Simulation summary

r²SCAN gives ScRh2Ge (P4/mmm, tetragonal) an Im ε_inter at ħω = 3 eV of 15 and an Im ε_inter at ħω = 5 eV of 14.

r2SCAN+rVV10 gives C14H13AgBF4N5 (P-1) a number of electrons in occupied 4d states per Ag atom of 9.8, a barycentre of the filled part of the Ag 4d band referenced to the valence band edge Ev of -2.18 eV, a number of electrons in occupied 2p states per B atom of 0.8, a barycentre of the filled part of the B 2p band referenced to the valence band edge Ev of -6.48 eV, a number of electrons in occupied 2p states per C atom of 2.7 and a barycentre of the filled part of the C 2p band referenced to the valence band edge Ev of -5.37 eV.

r²SCAN gives Ca2Rh3Si (P63/mmc, hexagonal) a principal component of the electric field gradient at the silicon site of -2.36 ×10²¹ V/m² and an asymmetry parameter of the electric field gradient at Si of 0.00.

r²SCAN predicts that Ti3Pt (Pm-3n) has a volume scaling exponent of the magnetic moment of 1.63 and a bulk modulus of 165 GPa.

r²SCAN predicts that Ti2PtGa (P4/mmm, tetragonal) has a number of electrons in occupied 3d states per Ti atom of 2.9, a band center ε_3d − EF of occupied Ti states of -2.04 eV, a number of electrons in occupied 5d states per Pt atom of 8.9, a band center ε_5d − EF of occupied Pt states of -4.18 eV, a number of electrons in occupied 4s states per Ga atom of 1.2 and a band center ε_4s − EF of occupied Ga states of -7.22 eV.

r²SCAN predicts that BiIn2RuO8 (Cmmm, orthorhombic) has a conduction-band density-of-states effective mass of 7.7 m0, an effective density of states in the conduction band at 300 K of 5.4e+20 cm⁻³, a CB1–CB2 separation within the CBM spin channel of 0.38 eV, a hole mass of 6.4 m0, a valence-band density-of-states effective mass of 8.8 m0 and an effective valence band density of states (300 K) of 6.6e+20 cm⁻³.

r²SCAN gives ScCoIr2B2 (Cmmm) a number of electrons in occupied 2p states per B atom of 2.6 and a band center ε_2p − EF of occupied B states of -5.00 eV.

r²SCAN gives PdPtSb (P4/nmm, tetragonal) a Pd–Sb nearest-neighbor distance of 2.62 Å and a Pt–Sb nearest-neighbor distance of 2.74 Å.

r²SCAN predicts that Sr2YbReO6 (Fm-3m, cubic) has a perceptual lightness L* of 37, a CIE 1976 a* coordinate of -1, a b* value of -5 and a C* of 5.

r²SCAN gives Co7Rh3 (C2/m, monoclinic) a volume of 12.1 A^3/atom.

r2SCAN+rVV10 gives ThH2Cl2 (R-3m, rhombohedral) a mean Bader atomic volume of thorium of 18.6 Å³, a mean Bader atomic volume of hydrogen of 5.8 Å³ and a mean Bader atomic volume of chlorine of 29.7 Å³.

r2SCAN+rVV10 predicts that PtSbS4 (C2/m, monoclinic) has a rigidity modulus of 18.3 GPa, a Young's modulus of 47.7 GPa, a Poisson's ratio (μ) of 0.30, a mass per unit volume of 5.81 g/cm³, a bulk modulus of 31.3 GPa and a universal elastic anisotropy index of 3.2.

r²SCAN gives Li2CdGeCl6 (R3, rhombohedral) an in-plane electron effective mass m*ab of 1.4 m0 and an electron effective mass me* along the c direction of 0.82 m0.

HSE06 gives LiLuPtPb (F-43m, cubic) a calculated direct gap Eg^dir of 0.42 eV, a calculated band gap with SOC of 0.34 eV and a calculated Eg^dir (with SOC) of 0.34 eV.

HSE06 gives Fe3PtAs8 (P2/m, monoclinic) a calculated band gap of 0.00 eV.

r²SCAN predicts that Y3MgAl8 (P3m1, trigonal) has a shortest Al–Al distance of 2.69 Å, an Y–Al nearest-neighbor distance of 3.19 Å and a Mg–Al nearest-neighbor distance of 3.21 Å.